DFT results

Bi2FeAlO6 (space group R3), +1% uniaxial strain along [0001] / PW91 (remark: doubtful) / m_e*: 7.65 m_e
CoRh (space group Pm-3m) / PBE / average Fermi velocity: 3.142 10⁵ m/s / spin polarization near the Fermi level: -76.00 % / largest local magnetic moment (spin contribution): 2.098 μ_B / energy per atom referenced to the P-6m2 structure: 115.1 meV per atom
Pd2Ru3Ge2Si3 (space group Cmmm), pressure: 4.5 GPa / WC / electronic DOS in a window of about ±0.2 eV centered on the Fermi energy: 0.309 states/eV per atom
HgKCl3 (space group Pm-3m), pressure: 0.5 GPa / RPBE / calculated bandgap energy: 0.0 eV
VTiO4, ultrathin sheet, in-plane uniaxial ε = +0.75%, ⊥ shortest lattice translation / PBE / net magnetization: 0.2 μB per atom
CoFeMn2 (space group Immm), biaxially strained by +2.4% in the (001) plane / MEAM (force field) / mean atomic volume: 12 Å³/atom
H2CdO2, ultrathin sheet, biaxial in-plane strain ε = +2% / PBEsol+SOC / calculated bandgap energy: 2.2 eV
ZnCuGe2O6 (space group R3), fixed CuZnSn2O6 cell / PBE+U (remark: doubtful) / electronic DOS in a window of about ±0.2 eV centered on the Fermi energy: 0.426 states/eV per atom / largest local magnetic moment (spin contribution): 0.594 μ_B
SnCr3O8 (space group C2/m), pressure: 9 GPa / RPBE / net magnetization: 0.5 μB per atom
GeSnSi4N8 (space group P1) / SevenNet-l3i5 (machine-learned potential) / compression modulus: 214 GPa
SnPbCs2Br6 (space group P4/mmm), biaxially strained by -1.2% in the (110) plane / PBE / strain along the (110) plane normal: 1.118 %
MnSbO3 (space group C2/c), no spin / PBEsol+U (remark: doubtful: it includes the strain energy of another functional's geometry) / ΔE vs. FM start: 2699 meV per Mn atom
β-Si3N4 (space group P63/m), started as P63 / GLLB-SC / calculated lowest direct bandgap: 7.443 eV; vs experiment: Si3N4 (c (cubic), Fd-3m): band gap 4.8 eV
Sn2Cu3Ag3 (space group Amm2), biaxially strained by -0.8% in the (001) plane / PBEsol / mean atomic volume: 16 Å³/atom
CdSnSeTe (space group P4/nmm) / r2SCAN / calculated bandgap energy: 0.0 eV
W2NbTaS8 (space group Pmm2), biaxially strained by +4.5% in the (010) plane / GFN1-xTB (tight binding) / electronic DOS in a window of about ±0.4 eV centered on the Fermi energy: 0.590 states/eV per atom / E_strained − E_unstrained: 39.36 meV per atom / direction-averaged in-plane stress σ_ip (positive for tension): 7.302 GPa